Computed values

When the (100) surface plane of orthorhombic In₃AsS₂ (Immm) (7.9 Å film) is calculated with DFT (PBEsol), the D(E) averaged from about 0.2 eV below to about 0.2 eV above EF is 0.165 states/eV per atom.
When the (010) surface of Y5ZrN6 (C2/m) (10.2 Å film) is calculated with r²SCAN+SOC, the D(E) averaged from about 0.2 eV below to about 0.2 eV above EF is 0.252 states/eV per atom.